r2SCAN+rVV10 predicts that W(110) (Im3̄m) grown on RbO(011) (Immm) (remark: this method failed a lab check: work of separation) has a work of separation per unit area of 0.521 J m-2.
r2SCAN+rVV10 predicts that HfO₂(001) (P4₂/nmc) grown on Bi₂OS₂(001) (P4/nmm) has a work of separation per unit area of 0.378 J m-2, a shortest distance across the interface of 2.85 Å and an interfacial dipole energy of 0.272 eV.
r2SCAN+rVV10 predicts that CaCd₂As₂(101̄1) (P3̄m1) grown on SrMg₂As₂(101̄1) (P3̄m1), lattice match 2 has a work of separation per unit area of 1.30 J m-2, a shortest distance across the interface of 2.64 Å and an interfacial dipole energy of 0.831 eV.
r2SCAN+rVV10 predicts that Bi₂Al₄O₉(010) (Pbam) grown on OsSb₂(010) (Pnnm), lattice match 3 has a work of separation per unit area of 0.419 J m-2, a shortest distance across the interface of 2.05 Å and an interfacial dipole energy of -1.19 eV.
r2SCAN+rVV10 gives HfIr₃(100) (Pm3̄m) grown on Ba₃GeO(010) (Pnma) (remark: this method failed a lab check: work of separation) a work of separation per unit area of 1.74 J m-2.
r2SCAN+rVV10 predicts that I41/amd Sn(110) on P21/m Nb2Se3(10-1) has a work of separation per unit area of 0.645 J m-2, a shortest distance across the interface of 2.84 Å and a contact potential across the interface of -0.342 eV.
r2SCAN+rVV10 predicts that MnGa(001) (P4/mmm) grown on Ag(100) (Fm3̄m) has a work of separation per unit area of 3.03 J m-2 and a shortest distance across the interface of 2.83 Å.
r2SCAN+rVV10 predicts that Pt(100) (Fm3̄m) grown on Hf₂Ge(211) (I4/mcm), lattice match 2 has a work of separation per unit area of 5.55 J m-2, a shortest distance across the interface of 2.37 Å and a contact potential across the interface of 1.60 eV.